Simulation summary

DFT-r2SCAN predicts that rhombohedral NaHoSe$_2$ in R$\bar{3}$m (temperature: 300, grain: 20) has a r2SCAN BTE lattice thermal conductivity along c at 300 K of 1.41 W m-1 K-1.

Boltzmann equation in the hybrid HSE06 predicts that tetragonal Li$_2$CaGeO$_4$ in I$\bar{4}$2m (temperature: 300) has an average κ$_L$ at 300 K (HSE06, BTE) of 6.35 W m-1 K-1, a HSE06-BTE phonon thermal conductivity at 300 K, minimised over all directions of 4.65 W m-1 K-1, a ratio of maximum to minimum directional lattice thermal conductivity at 300 K from the Boltzmann transport equation with HSE06 of 1.55, an average phonon linewidth as a percentage of frequency at 300 K from a BTE calculation at the HSE06 level of 2.32 % and a wave-like tunneling fraction of κ$_L$ at 300 K from the Boltzmann transport equation with HSE06 of 6.13 %.

DFT-r2SCAN predicts that tetragonal ZrPt$_6$Ga in P4/mmm has a logarithmic average phonon frequency ω$_{log}$ of 10.0 meV and a twice the first moment of the Eliashberg function α²F(ω) in r2SCAN of 44 meV².

DFT-r2SCAN gives ZnInGeAs3 in I-42d a density ρ of 5.39 g cm⁻³, an energy above the convex hull of competing phases of 27 meV per atom and a cohesive energy of 2.97 eV/atom.

DFT-r2SCAN gives cubic GaZr$_3$N$_4$ in Pm$\bar{3}$m an incompressibility of 235 GPa.

linear response in r2SCAN predicts that Ho3IrB7 in Cmcm has an EPC constant λ of 0.27.

DFT-r2SCAN gives monoclinic FeCo$_2$Ni$_8$ in C2/m a V/N of 10.7 Å^3/atom.

DFT-r2SCAN predicts that sulvanite Cu$_3$VS$_4$ in P$\bar{4}$3m has a lattice thermal conductivity along the most conductive direction at 300 K (BTE, r2SCAN) of 8.70 W m-1 K-1.

DFT-PBEsol gives trigonal Ge$_2$Se$_3$ in P$\bar{3}$m1 a logarithmic average phonon frequency ω$_{log}$ of 10.7 meV, a London penetration depth λ$_L$ in the clean limit of 58 nm, a ξ$_{clean}$ of 148 nm, a superconducting gap variation over the Fermi surface of 44 % and a twice the first moment of the Eliashberg function α²F(ω) of 125 meV².

DFT-r2SCAN predicts that the (10-11) surface of Mg2PtGa in P63/mmc has a work function Φ of 3.40 eV.

r2SCAN+U gives trigonal NaTlNiF$_6$ in P$\bar{3}$1c an enthalpy of formation of -2.33 eV/atom.

DD-RSH-CAM with spin-orbit coupling gives monoclinic Nb$_9$O$_{21}$(AsO$_4$) in C2 a theoretical minimum direct energy gap less the fundamental gap with the dielectric-dependent range-separated hybrid DD-RSH-CAM of 0.07 eV.